First-principles data

| crystal | space group | system | theory | remark | result |
|---|---|---|---|---|---|
| non-crystalline In–Ga–Zn oxide with [In]:[Ga]:[Zn] = 1:3:6 | - | O atom (bonded to 1 In, 1 Ga and 1 Zn; 3.21 Å from the defect) at an O vacancy holding one H (charge -1; as H on metal; the missing O was bonded to 1 Ga and 3 Zn; nearest metals Ga at 1.8 Å, Zn at 1.9 Å, Zn at 2.2 Å, Zn at 2.6 Å and Zn at 3.3 Å) | DFT (r2SCAN) | such values missed their lab check; a learned potential made the glass; metals trap two of the electrons, and in HSE06 such forms are almost never as stable as charge +1 | C_Q(¹⁷O) 5.41 MHz; quadrupolar asymmetry parameter ηQ 0.37 |
| non-crystalline In–Ga–Zn oxide with [In]:[Ga]:[Zn] = 10:1:1 | - | O atom (bonded to 3 In and 1 Zn; 3.64 Å from the defect) at interstitial H (charge +1; as a hydroxyl; nearest metals In at 2.5 Å, In at 2.7 Å, Zn at 2.7 Å, In at 2.9 Å and In at 3.1 Å) | DFT (r2SCAN) | not checked against measurements; a learned potential made the glass; without the cell's charged background, about 0.2 eV higher per unit of positive charge; with the core hole its sign may differ | initial-state ΔBE(O 1s) vs. the O mean in the defect-free film 0.44 eV; initial-state oxygen 1s core-electron binding energy minus that of the same atom without the defect 0.30 eV |
| the aqueous reaction H3PO4 + Si2H6 → P(O)(OH)2(OSiH3) + SiH4 | - | undissociated molecules at 1 mol/L in pure water, no explicit solvent | PBE0-D3(BJ)/SMD//B3LYP-D4 | checked against only a few measurements | change in Gibbs energy on reaction at 25 °C -60.4 kJ/mol |
| amorphous MgAl2O4 | - | reaction Mg-O + H2O → Mg-OH + H-O of one molecule with one Mg-O bond, at one 2.14 Å bond picked for a low product, with the attacked Mg bonded to 5 O, and the leaving O to 2 Al and 2 Mg at angles of 106°, 116° and 130° to the bond | r2SCAN+rVV10 | this method missed its lab check on reaction energies; a learned potential made the glass; other bonds change too; the search is unsure in glasses with a metal; includes a lasting rearrangement of the glass | energy of the product minus that of the free molecule plus the empty glass -1.00 eV |
| O_i in a-In-Ga-O (In:Ga = 2:1) | - | at a site where it rests at charge 0 as a peroxide ion, with O bonded to In at 2.18 Å, In at 2.23 Å, In at 2.26 Å, and O bonded to In at 2.17 Å, In at 2.43 Å, In at 2.56 Å, Fermi level at the conduction band minimum, against ½O2 | DFT (r2SCAN) | a learned potential made the glass; not checked against measurements, and a related check on crystals missed; one site in one model | ΔEf (charge 0) 0.94 eV; ΔEf (charge -2) -0.31 eV |
| cubic BAs | - | Ta interstitial, defect charge +1, concentration 1e20 cm⁻³, carrier-phonon scattering not included | HSE06 (partly with r2SCAN force constants) + T-matrix and Boltzmann transport | the same calculation in r2SCAN missed its lab check on dopants that give free carriers; from a small supercell, whose images affect the defect strongly | κph at T = 200 K 82.4 W/mK; κph at T = 400 K 57.6 W/mK; κph at T = 600 K 48.2 W/mK |
| m-HfO2 | - | C-for-O substitution complexed with a N-for-O substitution, charge 0, spin 1/2, on the O site with 4 Hf at a mean 2.20 Å and the O site with 3 Hf at a mean 2.08 Å, about C1 symmetry, nucleus: Hf with 6 O at 2.05 to 2.25 Å and 1 N at 2.55 Å, 3.87 Å from the atom with the most spin | hybrid DFT (HSE06) | this charge is never the stable one; the isotropic part lacks core polarization | isotropic component of the ¹⁷⁷Hf hyperfine tensor 11.7 MHz; ¹⁷⁷Hf anisotropic hyperfine parameter b (A∥ = a + 2b) 1.46 MHz |
| substitutional Co on the Ni site at the Σ5(310)[001] symmetric tilt grain boundary of CsCl-type NiAl | - | boundary loaded with 1.29 solute atoms per nm² | RPBE | not checked against measurements; the solute's site lies off the boundary plane | segregation energy from the same sort of site in bulk NiAl (negative if bound) at the most stable site 0.02 eV |
| one added water molecule (whole or as two hydroxyls) in amorphous In-Ga oxide (In:Ga = 1:2) | - | at a site beside a void where it rests at charge 0 as two hydroxyls, with O bonded to In at 2.12 Å, In at 2.17 Å, and O bonded to Ga at 1.93 Å, In at 2.19 Å, Fermi level at the conduction band minimum, against water vapour | HSE06 (relaxed in HSE06) | a learned potential made the glass; not checked against measurements, and a related check on crystals missed; without dispersion; one site in one model | ΔEf (charge 0) -0.69 eV |
| t-phase ZrO2 (P42/nmc) with 9.38% Be (cation-site basis) and 4.69% compensating O vacancies (O-site basis) | - | fully relaxed, single Zr29Be3O61 SQS | r2SCAN+rVV10 | the tetragonal cell is distorted, and is tetragonal only on average | Z*(Be), mean 2.02 e; Z*(Zr), mean 5.28 e; Z*(O), mean -2.61 e |
| an isolated pair of neutral Nb and Cd atoms | - | lowest electronic state found, spin-unrestricted | scalar-relativistic r2SCAN | - | ⟨S²⟩(R = 1.3 Å) 8.76; ⟨S²⟩(R = 1.4 Å) 8.76; ⟨S²⟩(R = 1.5 Å) 8.76; ⟨S²⟩(R = 1.6 Å) 8.76; ⟨S²⟩(R = 1.8 Å) 8.76; ⟨S²⟩(R = 2 Å) 8.77 |
| a Si vacancy near the interface of pseudomorphic Si0.75Ge0.25 on Si(001) | - | 7.6 Å into the Si0.75Ge0.25 from interface 1, at a site bonded to 1 Ge + 3 Si | HISS | one site in one model; the same calculation in HSE06 missed its lab check | thermodynamic charge transition level ε(+1/0) referenced to the Si0.75Ge0.25 valence band maximum 0.12 eV; thermodynamic charge transition level ε(0/-1) referenced to the Si0.75Ge0.25 valence band maximum 0.73 eV; thermodynamic charge transition level ε(-1/-2) referenced to the Si0.75Ge0.25 valence band maximum 1.05 eV |
| non-crystalline Si3N4 with 4.3 surface NH2 and 4.3 surface NH per square nanometer | - | reaction N-H* + Hf(MeCp)2Me(OMe) → N-Hf(MeCp)2Me* + MeOH (Hf(MeCp)2Me(OMe) = methoxo(methyl)bis(methylcyclopentadienyl)hafnium), cell footprint 1.16 nm², gas pressure set to 10 Pa | transition-state theory on rev-vdW-DF2//r2SCAN+rVV10 | this method missed its lab check on sticking probabilities; its edge-sharing tetrahedra may be unusually reactive; one patch of a glass that a learned potential made; the slab has a lower form | Arrhenius activation energy at 250 °C, relative to the adsorbed state 0.93 eV; log10 of the surface reaction rate constant relative to the adsorbed state, k in s⁻¹, T = 250 °C 1.8; common logarithm of the rate coefficient for the reverse process (per second) at 250 °C 10.6; log10 of the probability of reaction per gas-surface collision at 250 °C -10.1 |
| pair of neutral S and Tl atoms in vacuum | - | pair energy minus the sum of the isolated-atom energies, lowest state found | scalar-relativistic ωB97M-V | not checked against measurements; lacks spin-orbit coupling, which matters here | pair interaction energy at an interatomic distance of 1.6 Å 8.807 eV; pair interaction energy at an interatomic distance of 1.8 Å 1.389 eV; pair interaction energy at an interatomic distance of 2 Å -1.660 eV; pair interaction energy at an interatomic distance of 2.2 Å -2.694 eV |
| Cu on Pt(100) in pseudomorphic registry | - | - | r2SCAN+rVV10 | - | epitaxial strain vs. relaxed fcc (100) of the film material (tension > 0) 10.2 %; in-plane misfit strain with respect to bcc (100) of the same atomic volume (positive in tension) -1.8 % |
| non-crystalline In–Ga–Zn oxide with [In]:[Ga]:[Zn] = 2:1:2 | - | In atom (bonded to 5 O; to 6 O without the defect; 2.66 Å from the defect) at an O vacancy (charge 0; the missing O was bonded to 1 In and 2 Ga; nearest metals Ga at 1.6 Å, Ga at 1.6 Å, In at 2.7 Å, Ga at 3.2 Å and Zn at 3.3 Å) | HSE06 on r2SCAN geometries | such values missed their lab check, which had only other elements; a learned potential made the glass | ¹¹⁵In quadrupolar coupling constant C_Q 299 MHz |
| clean Si(100)-p(2×2) surface with asymmetric dimers | - | Si atom (in C3H9Si; bonded to 3 C, and to Si of the surface) of reacted SiMe3F (split into C3H9Si (on Si) and F (on Si)), at a coverage of 0.85/nm² | r2SCAN on r2SCAN+rVV10 geometries | other products may be lower | Si Bader charge (ground state) 2.40 e; Si Bader charge (core-hole state, incl. hole charge) 1.00 e; Bader electrons gained by the adsorbate upon core-hole creation (overestimates the charge transfer) 1.08 |
| wurtzite Al0.75Sc0.25N alloyed with Ga at 16.7% of the cation sites | - | film orientation (0001), biaxial strain -3%, one Al28Sc12Ga8N48 SQS, switching path: uniform, via layered hexagonal | HSE06 on r2SCAN+rVV10 geometries | - | calculated Eg (at the transition state) 3.5 eV |
| ruthenium (10-10) surface (hcp) with one oxygen adatom in each surface cell | - | termination with d₁₂ = 0.78 Å as cut, surface area per cell 92 Å² | DFT (r2SCAN) | - | mean length of the Ru–O bonds joining the added atoms to the substrate 2.02 angstrom |
| gas-phase complex formed by MoOCl4 and B(OH)(OSiH3)2 before they react to give MoO(OB(OSiH3)2)Cl3 with loss of HCl | - | singlet; second reactant: a molecular model of boron's hydroxyl; surface modeled: silica | PW6B95-D3(BJ)//ωB97X-D3(BJ) | not checked against measurements | ΔH_298 with respect to the isolated reactants -49.0 kJ/mol |
| (0001)-oriented α-Al2O3 with a hydroxylated surface (15.3 bridging OH sites/nm²) | - | band of the O-H stretch of weakly hydrogen-bonded OH bonded to two Al (the higher in wavenumber of 2 such; one mode per cell) at the reacting site after the step O-H* + SiMe2(NMe2)2 → O-SiMe2(NMe2)* + HNMe2, lateral cell size 1.4 nm² | DFT (PBEsol) | such values missed their lab check in r2SCAN+rVV10; the product may have lower forms | harmonic frequency 3750 1/cm |
| Mo (110), bare | - | reaction Ru(tmm)(CO)3 → Ru(tmm)(CO)2* + CO* (Ru(tmm)(CO)3 = tricarbonyl(trimethylenemethane)ruthenium) at a full inhibitor layer of bis(dimethylamino)dimethylsilane (bound by SiMe2(NMe2)2 → SiC6H17N2* + ½ H2; 2.0 per nm²), lateral cell area: 1.54 nm² | r2SCAN+rVV10 | not checked against measurements; the inhibitors move aside, over an unknown barrier | final-state energy with products adsorbed, relative to reactants at infinite separation -2.87 eV |
| B-doped layered hexagonal AlN (8.33% of cation sites, layers held flat) | - | lattice-matched in plane to wurtzite (0001), biaxially strained by -1%, one SQS supercell (Al44B4N48) | HSE06 on r2SCAN+rVV10 geometries | not checked against measurements | energy relative to the wurtzite film 456.5 meV per formula unit |
| Ge | Fd-3m | Ga on Ge's site at the intrinsic stacking fault on (111), charge -1, relative to its site in the bulk | HSE06 on r2SCAN geometries (VASP) | not checked against measurements | site energy at 0.4 Å from the fault center (hexagonal stacking) 0.016 eV; site energy at 2.9 Å from the fault center (hexagonal stacking) 0.003 eV |
| CH3NC(CH3)NCH2* → CH3NC(CH3)NCH* + H* on Co/Si-terminated CoSi(100) | - | - | optB88-vdW//rev-vdW-DF2 | the same calculation in rev-vdW-DF2 missed its lab check | activation energy from the adsorbed reactant 0.96 eV; transition-state energy relative to the gas-phase reactant -2.17 eV |
| non-crystalline In–Ga–Zn oxide with [In]:[Ga]:[Zn] = 4:2:3 | - | O atom (bonded to 1 In and 2 Zn; 2.69 Å from the defect) at an O vacancy (charge +2; the missing O was bonded to 2 In and 2 Zn; nearest metals In at 2.2 Å, Zn at 2.3 Å, Zn at 2.4 Å, In at 2.5 Å and In at 3.4 Å) | DFT (r2SCAN) | such values missed their lab check; a learned potential made the glass | C_Q(¹⁷O) 3.54 MHz; quadrupolar asymmetry parameter ηQ 0.68 |
| the gas-phase dissociation CCl2I2 → CClI2 + Cl | - | - | PBE0-D3(BJ)//ωB97X-D3(BJ) | not checked against measurements | bond dissociation energy at 0 K 2.73 eV |
| splitting of the silicon–nitrogen bond of Si(NH2)2-NH in the Si(NH2)2NH(SiH2NH) ring, a molecular model of silicon nitride, through H3O⁺-mediated acid hydrolysis in water | - | microsolvated by 3 extra waters, 1 mol/L etchant, associative route | ωB97M-V/C-PCM//B3LYP-D4 | this method missed its lab check; probably overstates the barrier, as another protonated group would leave first; ωB97M-V's Si-N barriers are far below those from measured etch rates | overall free-energy barrier ΔG‡ (25 °C, largest climb from the reactants or any earlier minimum) 21.2 kJ/mol; log10 of the reaction rate per bond in 1/s from the Eyring equation at 25 °C with 1 M etchant 9.1 |
| wurtzite Al0.83Sc0.17N with Y on 2.08% of the cation sites | - | stress-free, one quasi-random Al39Sc8YN48 cell | r2SCAN+rVV10 | - | longitudinal acoustic velocity along c (open circuit) 9.69 km/s |
| non-crystalline In–Ga–Zn oxide with [In]:[Ga]:[Zn] = 2:2:1 | - | In atom (neighbours O at 2.11, 2.11, 2.13, 2.14, 2.33 and 2.45 Å; nearest metal Ga at 3.01 Å), quenched, defect-free, sample ID 4 | DFT (r2SCAN) | not checked against measurements; a learned potential made the glass | initial-state ΔBE(In 1s) vs. the In mean in the defect-free film -0.01 eV |
| O-covered Ir(111) (0.25 ML, fcc sites, 2×2) | - | Si atom (bonded to 4 Cl) of intact adsorbed SiCl4, at a coverage of 0.98/nm² | r2SCAN ΔSCF on r2SCAN+rVV10 geometries | its lab check passed, but had no case like this; at best metastable, as a reacted form is lower | Si 2p3/2 binding energy (referenced to the Fermi level, calibrated to one measured line) 103.26 eV |
| one Re atom on free-standing monolayer 1H-TaS2 with one S vacancy in the upper face | - | - | rev-vdW-DF2 | the same calculation in r2SCAN+rVV10 missed its lab check | energy change on moving one Re atom from the bulk to its most stable site 2.44 eV; formation energy of the pass-through transition state, referenced to bulk Re 4.73 eV; ΔE at the most stable site, relative to an adatom on the defect-free sheet 0.59 eV; relative energy of the pass-through transition state (zero: adatom on pristine sheet) 2.87 eV |